orthorhombic NbTaAsP in Pmm2, 1 + 1 superlattice by DFT-r2SCAN => electronic DOS in a window of about ±0.4 eV centered on the Fermi energy 0.216 states/eV per atom
HfZrNb2S8 in P2/m by DFT (LDA) => electronic DOS in a window of about ±0.4 eV centered on the Fermi energy 0.391 states/eV per atom
rhombohedral RhCu in R-3m, 2 + 2 superlattice by rSCAN => electronic DOS in a window of about ±0.4 eV centered on the Fermi energy 0.925 states/eV per atom
trigonal PtIr in P-3m1, 2 + 2 superlattice by DFT-PBE => electronic DOS in a window of about ±0.4 eV centered on the Fermi energy 1.428 states/eV per atom
TiNiCo2Si2 in P21/c, 2 + 2 superlattice by DFT-r2SCAN => electronic DOS in a window of about ±0.4 eV centered on the Fermi energy 0.681 states/eV per atom
Y2Ir2MgAl in Pmma, 1 + 1 superlattice by WC => electronic DOS in a window of about ±0.4 eV centered on the Fermi energy 0.620 states/eV per atom
trigonal PtAg in P3m1, 4 + 4 superlattice by DFT-PBEsol => electronic DOS in a window of about ±0.4 eV centered on the Fermi energy 0.841 states/eV per atom
orthorhombic Mo2TiZrN4 in Pmm2, 2 + 2 superlattice by DFT (LDA) => electronic DOS in a window of about ±0.4 eV centered on the Fermi energy 0.524 states/eV per atom
orthorhombic CoFeB2 in Amm2 by WC => electronic DOS in a window of about ±0.4 eV centered on the Fermi energy 0.644 states/eV per atom, near-E_F spin polarization -17.33 %, largest single-site spin moment (m_max) 0.807 μ_B
monoclinic InAg in C2/m by DFT-PBEsol => electronic DOS in a window of about ±0.4 eV centered on the Fermi energy 0.326 states/eV per atom
orthorhombic TaTiSiGe in Pmm2 by AM05 => electronic DOS in a window of about ±0.4 eV centered on the Fermi energy 0.473 states/eV per atom
monoclinic ZrHfSe2Te2 in Cm, 1 + 1 superlattice by DFT (LDA) => electronic DOS in a window of about ±0.4 eV centered on the Fermi energy 0.231 states/eV per atom